{"formula": "tetragonal CsRbCa₂AsSb", "sg": "#99", "xc": "AFQMC", "atomisation energy per atom [eV atom⁻¹]": 2.768}
{"formula": "trigonal Na₃HF₂", "sg": "#164", "xc": "AFQMC", "atomisation energy per atom [eV atom⁻¹]": 3.300}